Computed values

NaSO2Br (space group P21/m), neutral S-on-Br antisite, 30-atom cell, from the pure elements; r²SCAN (remark: doubtful: it includes the strain energy of another functional's geometry); formation energy 1.79 eV
triclinic LiZnBO3 (space group No. 2), Ga dopant on a B site (Ga(B)) (site 2 of 2), 1 in 8; r2SCAN+D3(BJ)-ATM (remark: doubtful: the cell isn't fully relaxed); substitution energy E_sub 2.82 eV
Ca2Cu4Si3P (space group P4mm); GGA-PBEsol; density of states within about 0.4 eV of the Fermi energy 0.263 states/eV per atom
rhombohedral Zr2AlC (space group No. 166); r2SCAN+SOC; theoretical E_gap 0.00 eV
trigonal Al2B6N5P3 (space group No. 156), S dopant on a P site (S(P)) (site 1 of 3), 16.7% S; r²SCAN (remark: doubtful); cell length c 19.68 angstrom
tetragonal Zr2Al3 (110) (space group No. 83), 4.7 Å film; r²SCAN; surface formation energy 2.09 J/m²
trigonal Hg2Zn6S5Se3 (space group No. 156); M06-HF; theoretical max. energy gap near E_F 5.935 eV; theoretical HOMO-LUMO energy gap ΔE_HL 5.935 eV
trigonal Mg3RhPt2 (space group No. 164), Ca dopant on a Mg site (Ca(Mg)) (next to 4 Pt and 4 Rh), 1 in 24; GGA-PBEsol; substitution energy E_sub 0.79 eV
Fr2Te3 (space group Cmc21), (110) surface, 20.8 Å film; HSE12; theoretical lowest direct bandgap 1.702 eV
monoclinic W2ReS3Se3 (space group No. 8), isolated sheet, 2 layers; HSE06+D3(BJ) (remark: doubtful); vacuum work function 3.74 eV
triclinic Be2H3BO5 (space group No. 1), isolated sheet, 1 layer; r2SCAN+D3(BJ); formation energy per atom -1.95 eV per atom
trigonal Mg2Zn4SSe5 (space group No. 156), neutral Zn-on-Mg antisite (Zn(Mg)) (site 1 of 2), 48-atom cell; r²SCAN; average outward movement of the atoms coordinating the defect site -0.076 angstrom; maximum atomic displacement in the host lattice 0.116 angstrom
In6Ga2PtO8 (space group Fm-3m); HISS; theoretical max. energy gap near E_F 2.133 eV; theoretical HOMO-LUMO energy gap ΔE_HL 2.133 eV
monoclinic In4AlP2Sb3 (010) (space group No. 8), 6.5 Å film; r²SCAN; surface formation energy 0.56 J/m²
tetragonal TiNi2Al5 (space group No. 139), neutral C in an interstitial position (C(i)), 32-atom cell, from the pure elements; r²SCAN; formation energy 0.54 eV
tetragonal Rh8Co (space group No. 139); HISS (remark: not the ground state); density of states within about 0.2 eV of the Fermi energy 0.662 states/eV per atom; spin polarisation in the vicinity of the Fermi level -20.12 %; maximum local spin moment 2.447 Bohr magnetons
trigonal V2W3CN4 (space group No. 156), neutral vanadium-on-W antisite (site 3 of 3), 40-atom cell, from the pure elements; r²SCAN; formation energy -2.82 eV
rhombohedral La6Al7 (10-11) (space group No. 166), 9.9 Å film; r²SCAN; surface formation energy 1.03 J/m²
NaSnBr3 (space group Cmc21); TASK; CBM effective mass 0.73 m_e
monoclinic CaMnCl6 (space group No. 5), neutral Cl monovacancy (V(Cl)) (site 2 of 3), 32-atom cell, from the pure elements; HSE (remark: doubtful: it includes the strain energy of another functional's geometry); formation energy 0.17 eV
rhombohedral Ti3In2 (10-11) (space group No. 166), 11.7 Å film; r²SCAN (remark: doubtful); density of states within about 0.2 eV of the Fermi energy 0.609 states/eV per atom; spin polarisation in the vicinity of the Fermi level 7.75 %; maximum local spin moment 1.074 Bohr magnetons
rhombohedral Ca4Ag2Ga (0001) (space group No. 166), 8.3 Å film; HISS; vacuum work function 2.77 eV
tetragonal Cd2GeSiP4 (space group No. 82); r²SCAN; lattice parameter a 5.727 angstrom; cell length c 10.65 angstrom
hexagonal Ti4GeC2Bi (11-20) (space group No. 187), 7.9 Å film; HSE; theoretical E_gap 0.00 eV
YScSb2 (space group R-3m); r²SCAN; density of states within about 0.4 eV of the Fermi energy 0.143 states/eV per atom
BaTi2AlO6 (space group Cm), neutral Ti vacancy (5-fold site), 30-atom cell, from the pure elements; HSE (remark: doubtful: it includes the strain energy of another functional's geometry); formation energy 6.12 eV
W2As3 (space group C2/m), Ni substituting for W (6-fold site), 1 in 12; r²SCAN; density of states within about 0.4 eV of the Fermi energy 0.363 states/eV per atom
LuAgSn, (10-10) slab, about 8 Å thick, with Au for the outermost Ag; BEEF-vdW; density of states within about 0.2 eV of the Fermi energy 0.653 states/eV per atom
Pb5Sn2Se6Te (space group P1), neutral Pb vacancy (site 1 of 5), 28-atom cell, from the pure elements; HSE (remark: doubtful: it includes the strain energy of another functional's geometry); formation energy 1.38 eV
monoclinic Ca3Mg7Ag4 (space group No. 12), In dopant on a Mg site (In(Mg)) (site 2 of 4), 1 in 21; SevenNet-l3i5 (machine-learned potential); substitution energy E_sub -0.32 eV
Pt4S3Se5, Bi substituting for Pt (site 4 of 4) in a sheet, 8.33% Bi; HSE; theoretical HOMO-LUMO energy gap ΔE_HL 0.726 eV; total magnetization of the cell 1 Bohr magnetons; maximum local spin moment 0.149 Bohr magnetons
tetragonal PbClI (100) (space group No. 129), 14.2 Å film; mBEEF (remark: doubtful: it includes the strain energy of another functional's geometry); surface formation energy -0.14 J/m²